amorphous SiO2 surface carrying 4.1 × 10¹⁴ OH/cm², band of the bend of OH bonded to Si (the highest in wavenumber of 3 such; one mode per cell) at the reacting site before the step O-H* + SiMe3(NEt2) → O-SiMe2(NEt2)* + CH4, computational cell 1.5 nm² in area / r²SCAN+rVV10 (remark: not checked against measurements; one small patch, and a learned potential made the glass) / infrared intensity I_⊥ (per cell, field perpendicular to the surface plane) 29 km/mol